{"formula": "gas-phase oxidative addition TaHCp2 + N2H4 → TaH(NH2)2Cp2", "xc": "transition-state theory with Eckart tunneling on PW6B95-D3(BJ)//ωB97X-D3(BJ)", "remark": "the same calculation in ωB97M-V missed its lab check on rates; needs a change of spin, so may be far slower; may be far slower at low pressure; a path in another spin may be far faster; strong spin-orbit coupling is left out", "decadic logarithm of the infinite-pressure rate coefficient in cm³ s⁻¹ molecule⁻¹ for the triplet route at 100 °C": -31.6, "decadic logarithm of the infinite-pressure rate coefficient in cm³ s⁻¹ molecule⁻¹ for the triplet route at 200 °C": -29.1, "decadic logarithm of the infinite-pressure rate coefficient in cm³ s⁻¹ molecule⁻¹ for the triplet route at 300 °C": -26.8, "decadic logarithm of the infinite-pressure rate coefficient in cm³ s⁻¹ molecule⁻¹ for the triplet route at 400 °C": -25.0}
{"formula": "a single Mo adatom on two layers of pseudomorphic Ru on Pt(111)", "xc": "transition-state theory on PBEsol with r2SCAN+rVV10's prefactor", "remark": "not checked against measurements; the added element's arrangement is assumed", "k_hop per path along the easiest direction (T = 25 °C) [s⁻¹]": 59, "k_hop per path along the easiest direction (T = 100 °C) [s⁻¹]": 8800, "k_hop per path along the easiest direction (T = 250 °C) [s⁻¹]": 2.6e+06, "k_hop per path along the easiest direction (T = 400 °C) [s⁻¹]": 6.1e+07}
{"formula": "one O2 molecule on free-standing pristine monolayer InSe", "xc": "rev-vdW-DF2 on r2SCAN+rVV10 geometries", "remark": "r2SCAN+rVV10 missed its lab check on the few such cases measured; bonds of the sheet break open; one such state, which may not be the lowest", "ΔE_diss for dissociative adsorption, negative if exothermic from the free gas [eV]": -3.47}
{"formula": "V_O near the interfaces of a HfO₂/SiO₂ bilayer on Si(001)", "case": "2.3 Å into the amorphous SiO2 from interface 3, the second interface of SiO2 with HfO2, at a site bonded to 2 Si, Fermi level at the VBM of Si, against O2 molecules", "xc": "HSE06", "remark": "one site in one model; includes a wider rearrangement of the stack; not converged with the cell's size; not checked against measurements", "formation energy of the defect with charge q = +2 [eV]": 5.68}
{"formula": "α-cristobalite SiO2(101) with 4.9 single silanols per nm²", "case": "band of the antisymmetric C-H stretch of CH2 bonded to C and O (3 modes per cell) at the reacting site after the step O-H* + Hf(OEt)4 → O-Hf(OEt)3* + EtOH, 1.6 nm² cell", "xc": "PBEsol", "remark": "such values missed their lab check in r2SCAN+rVV10; the product may have lower forms", "intensity-weighted average harmonic wavenumber [1/cm]": 2948}
{"formula": "breaking of the Ge-O bond in a cluster model of GeO₂, Ge(OH)₃-OGe(OH)₃, on reaction with OH⁻ in the aqueous phase", "case": "1 further explicit water, etchant at 1 mol/L, associative path", "xc": "B3LYP-D4/C-PCM", "remark": "this method missed its lab check; with so few waters the barrier may be far off", "Gibbs free energy rise ΔG (25 °C, between the two barrier-defining points of ωB97M-V) [kJ/mol]": 30.3}
{"formula": "product complex (PC) for the ligand exchange RuF₅(g) + Al(C₂H₅)₃(g) → Ru(C₂H₅)F₄(g) + Al(C₂H₅)₂F(g)", "case": "quartet", "xc": "ωB97X-D3(BJ) (ωB97X-V for some structures)", "ΔS(298 K, 1 bar) relative to separated reactants [J/(mol K)]": -154.4}
{"formula": "O vacancy with added H and OH near the interface of SiO2 on Si(001) (model 3)", "case": "1.8 Å into the amorphous SiO2 from interface 1", "xc": "HSE06", "remark": "one site in one model; a lower structure may be missing; its depth differs with its charge; not checked against measurements", "binding energy (positive if bound) relative to a free H atom and a free OH radical (charge 0 before and after) [eV]": 6.71, "binding energy (positive if bound) relative to a free H atom and a free OH radical (Fermi level at the VBM of Si) [eV]": 6.71, "binding energy (positive if bound) relative to a free H atom and a free OH radical (Fermi level at mid-gap of Si) [eV]": 6.71, "binding energy (positive if bound) relative to a free H atom and a free OH radical (Fermi level at the CBM of Si) [eV]": 6.71}